1. tetragonal BaTiO3(110)/monoclinic AlWO4(20-1) stack: r2SCAN+rVV10 work of separation 0.696 J/m^2, shortest interfacial contact distance 1.83 Å, dipole-induced potential shift at the interface -1.06 eV
2. tetragonal Pt3Ge(101)/cubic LaMg2(111) stack: r2SCAN+rVV10 work of separation 3.54 J/m^2, shortest interfacial contact distance 2.58 Å, work function of Pt3Ge minus that of LaMg2 2.30 eV